Computed values

monoclinic Ga2SY2 [C2/m, #12] by DFT-r2SCAN → average volume per atom 21 Å^3/atom
orthorhombic Sc3Se2Si [Immm, #71] by r²SCAN+D3(BJ)-ATM+SOC (remark: doubtful: it includes the strain energy of another functional's geometry) → formation energy -1.6 eV per atom
AlGeTe3, neutral Te vacancy in a sheet, vs. pure elements, 40 atoms/cell by mBEEF (remark: doubtful: it includes the strain energy of another functional's geometry) → formation energy 0.9 eV
tetragonal AsTeU(100) [P4/nmm, #129], thickness t = 10.2 Å by DFT (LDA) → magnetic moment 0.6 μ_B/atom
monoclinic AsCdSbSn [Cc, #9] by DFT-HSE06 (remark: doubtful: it includes the strain energy of another functional's geometry) → formation energy -0.1 eV per atom
KRuO3 [R-3m], Fe substituting for Ru, 1 in 8 by DFT-r2SCAN → density of states within about 0.4 eV of the Fermi energy 0.307 states/eV per atom, spin polarisation of the electronic states near the Fermi level -8.55 %, total spin magnetic moment of the cell 2.809 μ_B, largest on-site spin moment 1.584 μ_B
rhombohedral Cu2MgPtSc4 [R-3m, #166], neutral Sc vacancy (8-fold site), vs. pure elements, 32 atoms/cell by DFT-HSE06 (remark: doubtful: it includes the strain energy of another functional's geometry) → formation energy 1.6 eV
CaScInO4 [Cmc21] by BEEF-vdW (remark: doubtful: it includes the strain energy of another functional's geometry) → ΔE_mix vs. Cmcm CaSc2O4 and Cmcm CaIn2O4 16.05 meV atom⁻¹
ZrSnS4 [C2/m] by TASK (remark: doubtful: differences from other cells or methods may come from unequal k-meshes, smearings or other settings) → electron effective mass 0.91 m_0
rhombohedral ordered Ga0.5Al0.5Bi [R3m, #160] by DFT-r2SCAN → average volume per atom 32 Å^3/atom
triclinic AgO3V [P1, #1], Hg replacing Ag (site 2 of 4), substituted fraction x = 1/8 by DFT-HSE06 → calculated maximum bandgap in the neighbourhood of the Fermi energy 1.238 eV, calculated highest occupied to lowest unoccupied eigenvalue gap 0.859 eV, total spin magnetic moment of the cell 1 μ_B, largest on-site spin moment 0.325 μ_B
CeTiGe [P4/nmm] by MS-PBEl (remark: doubtful: it includes the strain energy of another functional's geometry) → formation energy -0.6 eV per atom
Sr2AuAl [R3m], (11-20) surface, 6.7 Å film by DFT-HSE06 (remark: doubtful: it includes the strain energy of another functional's geometry) → γ_surf 0.6 J/m^2
rhombohedral BaF6Os [R-3m, #166], K replacing Ba, substituted fraction x = 1/4 by HLE16 → total spin magnetic moment of the cell 8.999 μ_B, largest on-site spin moment 1.874 μ_B
hexagonal CoGaU [P-62m, #189], Hg replacing Ga, 16.7% Hg substitution by DFT-PBEsol → a-axis lattice constant 6.501 Å, lattice parameter c 3.972 Å, ⟨d⟩ from the doped site to its 12 NNs 2.898 Å, change in average atomic volume 2.516 %
hexagonal SnTi2 [P6_3/mmc, #194], Nb replacing Ti (14-fold site), substituted fraction x = 1/24 by DFT-HSE06 → substitution energy 0.1 eV